DFT (PBEsol) predicts that the band of the symmetric Hf-N stretch of NH2 bonded to Hf (one mode per cell) at the reacting site after the step N-H* + N-Hf(NH2)3* → (N)2Hf(NH2)2* + NH3 (earlier: HfCl4 binds at N-H and loses Cl as HCl, then NH3 replaces the grafted group's Cl with NH2, releasing HCl (three times)) on AlN(10-10) fully covered with Al–NH2 and N–H groups (one adsorbate per top-layer Al or N) (slab model with a cell area of 0.9 nm²) (remark: not checked against measurements; the product may have lower forms; less sure, as it couples to atoms that were held) has an infrared intensity I⊥ (per cell, field perpendicular to the surface plane) of 33 km/mol. DFT (PBEsol) gives oxygen diffusion along the CSL heterointerface of Mo(110) and N-terminated TaN(0001) in the WC structure (15:14 lattice match, 0.4° rotation, strains of 1.4% and -0.7% in TaN) (remark: the same calculation in r2SCAN missed its lab check; an idealized interface; metastable, as the host can rebuild around the defect) a segregation energy from the Mo lattice interior, most stable bulk site as reference (negative = stable segregation) of -2.16 eV. LAK on r2SCAN geometries predicts that an O atom (bonded to 3 Ga at 1.80 to 2.18 Å) in amorphous indium gallium zinc oxide with an atomic ratio of In:Ga:Zn = 1:4:1 (undefected host, quenched structure no. 7) (remark: such values missed their lab check; a learned potential made the glass) has a C_Q(¹⁷O) of 5.02 MHz. DFT (PBEsol) predicts that volume diffusion of Bi in fcc Rh (remark: the same calculation in r2SCAN missed its lab check) has an Arrhenius activation energy for diffusion, including any point-defect formation term of 3.51 eV.